Simulation summary

DFT-r2SCAN run on amorphous InGaZnO₄ quenched at 270 K/ps, O atom (bonded to 1 In, 1 Ga and 1 Zn; 2.79 Å from the defect) at an O vacancy with one H 3.6 Å away (charge -1; as H on metal; the missing O was bonded to 2 In and 1 Ga; the metals nearest to the vacant site are Zn at 1.5 Å, In at 1.9 Å, Zn at 2.1 Å, Zn at 2.6 Å and Ga at 3.0 Å) (remark: not checked against measurements; a learned potential made the glass; metals trap two of the electrons, and in HSE06 such forms are almost never as stable as charge +1; includes a lasting rearrangement of the glass; without the cell's charged background, about 0.2 eV higher per unit of positive charge; with the core hole its sign may differ) finished: initial-state O 1s core-level binding energy shift relative to the O average in the defect-free film = 0.03 eV, initial-state contribution to the O 1s binding energy shift, referenced to the same atom with no defect present = 0.41 eV
DFT-r2SCAN run on amorphous 2:3:1 indium-gallium-zinc oxide, O atom (bonded to 1 In and 2 Ga; to 2 In and 2 Ga without the defect; 2.35 Å from the defect) at an O vacancy (charge +2; the missing O was bonded to 1 In and 2 Ga; nearest metals In at 1.9 Å, Ga at 2.5 Å, Ga at 2.6 Å, Ga at 3.0 Å and Ga at 3.3 Å) (remark: not checked against measurements; a learned potential made the glass; without the cell's charged background, about 0.2 eV higher per unit of positive charge; with the core hole its sign may differ) finished: initial-state O 1s core-level binding energy shift relative to the O average in the defect-free film = 0.41 eV, initial-state contribution to the O 1s binding energy shift, referenced to the same atom with no defect present = 0.43 eV